First-principles data

Q: What does r2SCAN give for Mn5Cr in Cmmm?
A: The enthalpy of formation is 0.01 eV atom⁻¹.

Q: What does r2SCAN+rVV10 give for C12H8F3N3O in P-1?
A: The enthalpy of formation is -0.33 eV atom⁻¹.